First-principles data

According to HSE12s, a sheet of Cu2MoSe4 (I-42m) (4 layers) has an electron affinity of 4.37 eV.